First-principles data

compound & space group & case & functional & remark & result \\
\hline
monoclinic Mg$_{3}$BeO$_{4}$ & No. 8 & - & MS0 & - & electron effective mass m* 0.39 m_e \\
orthorhombic Ti$_{3}$Ir$_{2}$NiGa$_{2}$Al & No. 38 & - & SevenNet-0 (machine-learned potential) & - & formation energy per atom -0.76 eV atom⁻¹ \\
AgCdAlTe3 & Cm & - & r²SCAN+rVV10 & - & atomic volume 31.7 A^3/atom \\
monoclinic TaSnS$_{2}$Se$_{2}$ & No. 12 & - & rVV10 & - & atomic volume 23.1 A^3/atom \\
antiperovskite Mg$_{3}$NBi & - & at 10 GPa & PBEsol & without LO-TO splitting & ω$_{max}$(Γ) 520 cm⁻¹ \\
CaMnF6 & R-3 & +1% biaxial strain in the (0001) plane & r²SCAN+rVV10 & doubtful: it relaxed to a cell whose proportions differ from the given one's by over 8% & atomic volume 13.2 A^3/atom \\
monoclinic Ba$_{2}$Y$_{2}$O$_{5}$ & No. 12 & -3% uniaxial strain along [100] & r2SCAN & - & ΔE vs. the undeformed cell 5.935 meV atom⁻¹; uniaxial stress (+ tensile, − compressive) -3.649 GPa \\
Tl2O2ClI & Pmm2 & +2.4% biaxial strain in the (001) plane & HLE17 & - & calculated energy gap 0.18 eV \\
trigonal Mg$_{5}$ZnTe$_{6}$ & No. 162 & -1% uniaxial strain along [0001] & PBEsol & - & ΔE vs. the undeformed cell 0.646 meV atom⁻¹; uniaxial stress (+ tensile, − compressive) -0.817 GPa \\
cubic Cu$_{6}$Ga$_{2}$N & No. 225 & - & PBEsol & doubtful: two programs disagree under PBEsol; without LO-TO splitting & ω$_{max}$(Γ) 470 cm⁻¹ \\
rhombohedral ordered Mg$_{0.4}$Cd$_{0.6}$Se$_{0.2}$Te$_{0.8}$ & No. 160 & +2.4% biaxial strain in the (10-10) plane & PBEsol & - & ΔE vs. the undeformed cell 6.756 meV atom⁻¹; average in-plane stress (σ$_{xx}$ + σ$_{yy}$)/2 (tensile > 0) 1.379 GPa \\
NiAlGa & Amm2 & - & r2SCAN & without LO-TO splitting & ω$_{max}$(Γ) 394 cm⁻¹ \\
tetragonal aluminum niobate (AlNbO$_{4}$) & No. 119 & - & PBEsol & - & atomic volume 11.4 A^3/atom \\
monoclinic Cs$_{2}$CaCd$_{2}$Te$_{4}$ & No. 12 & - & BLYP & - & electron effective mass m* 0.40 m_e \\
tetragonal SrMg$_{2}$Sn$_{2}$ & No. 139 & - & PET-MAD-S 1.6 (machine-learned potential) & - & formation energy per atom -0.31 eV atom⁻¹ \\
trigonal PdAg$_{2}$I$_{6}$ & No. 162 & - & PET-MAD-S 1.6 (machine-learned potential) & without LO-TO splitting & ω$_{max}$(Γ) 159 cm⁻¹ \\
monoclinic In$_{2}$Ga$_{2}$NAs$_{3}$ & No. 8 & - & PET-OMAD-S (machine-learned potential) & - & atomic volume 21.8 A^3/atom \\
tetragonal AgSc$_{2}$AsSe$_{2}$ & No. 119 & - & PET-OMAD-S (machine-learned potential) & - & formation energy per atom -0.90 eV atom⁻¹ \\
hexagonal Sc$_{3}$ZnO & No. 176 & - & PBEsol & - & calculated energy gap 0.00 eV \\
Mg2Pd3As & R-3m & - & SevenNet-0 (machine-learned potential) & - & atomic volume 17.3 A^3/atom \\
cubic ScIr$_{2}$In & No. 225 & - & r2SCAN & - & electronic density of states near the Fermi level (within about 0.2 eV) 0.172 states/eV per atom; average electron speed at the Fermi level 4.447 10⁵ m/s; ħω_p (directional average) 2.704 eV; mean ρ$_{0}$ × λ over crystal directions 48.12 10⁻¹⁶ Ω m² \\
tetragonal ZrAsP & No. 129 & - & PBEsol & - & calculated energy gap 0.00 eV \\
orthorhombic tin monosulfide & No. 62 & +2.4% biaxial strain in the (010) plane & PET-OMat-S (machine-learned potential) & without LO-TO splitting & ω$_{max}$(Γ) 275 cm⁻¹ \\
orthorhombic PbSnSSe & No. 25 & - & LDA & - & formation energy per atom -0.51 eV atom⁻¹ \\
stannite Cu2CdSnS4 & I-42m & - & PET-OMAD-S (machine-learned potential) & - & formation energy per atom -0.44 eV atom⁻¹ \\
tetragonal LiSrAs & No. 129 & - & PBEsol & - & harmonic average of the effective mass of holes over crystal directions 0.253 m_e; polycrystalline shear modulus in the Voigt-Reuss-Hill approximation 30.64 GPa; VRH Young's modulus 74.15 GPa; second-order elastic constant C$_{11}$ 92.60 GPa; second-order elastic constant C$_{12}$ 16.49 GPa \\
MgCd4Hg3Te8 & P3m1 & - & PET-MAD-S 1.6+D3(BJ) (machine-learned potential) & - & bulk elastic modulus 40 GPa \\
trigonal MgZn$_{5}$Te$_{6}$ & No. 156 & - & HSE06 & - & calculated energy gap 2.25 eV \\
tetragonal ScAl$_{4}$P$_{5}$ & No. 82 & on the lattice of ScAl4As5 & PBEsol & - & minimum optical phonon frequency ω$_{min}$ at the Γ point (imaginary modes negative) 136.2 cm⁻¹ \\
orthorhombic lead thiosilicate (Pb$_{2}$SiS$_{4}$) & No. 40 & - & r2SCAN & - & formation energy per atom -0.76 eV atom⁻¹ \\
MgZrNi2 & P4/mmm & - & PBEsol+DMFT & - & largest long-lived d-shell local moment in the paramagnetic state 0.066 μ_B; instantaneous d-shell moment (maximum over sites) 0.986 μ_B; quasiparticle mass renormalisation 1.201 \\
monoclinic AsSeBr & No. 11 & on the lattice of AsSeCl & rVV10 & - & minimum optical phonon frequency ω$_{min}$ at the Γ point (imaginary modes negative) 69.88 cm⁻¹ \\